- vacuum-separated HfO2 (100) slab containing 8 cation planes and constructed from the tetragonal structure (space group P42/nmc), indexed on a 3.6 × 3.6 × 5.2 Å cell, 2×1 cell, bare: one-shot HSE06 on r2SCAN+rVV10 orbitals and geometries (remark: this method missed its lab check; it may have no barrier to the lower form; only metastable; the k-mesh can miss a band edge) ionisation energy (from the bulk band edge, face with the higher vacuum level) 9.45 eV, ionisation energy (from the bulk band edge, face with the lower vacuum level) 7.85 eV
- unsupported (-111) nanosheet comprising 8 cationic layers of m-Hf0.5Zr0.5O2 (P21/c), Hf and Zr in alternate planes, with 4 × (O replaced by 2 F) on each face per 44 Å² cell: r2SCAN+rVV10 (remark: the same calculation in HSE06 missed its lab check; the k-mesh can miss a band edge) ionisation energy (from the bulk band edge, mean of both faces) 9.59 eV